Simulation summary

compound  space group  method  result
tetragonal TaVMn2Co4  P4/mmm  PBEsol+DMFT  maximum long-time d-shell magnetic moment in the paramagnetic phase 3.481 μB; max. d-shell μ_inst 3.653 μB
monoclinic Pd4Cu3In2  C2/m  DFT-PBEsol  density of states within about 0.2 eV of the Fermi energy 0.372 states/eV per atom; arithmetic mean of the Voigt and Reuss shear moduli 38.57 GPa; Hill-averaged Young's modulus 107.1 GPa; Poisson's ratio from the Hill-averaged bulk and shear moduli 0.388; longitudinal wave velocity of the polycrystalline aggregate 4.449 km/s; isotropic aggregate VS 1.902 km/s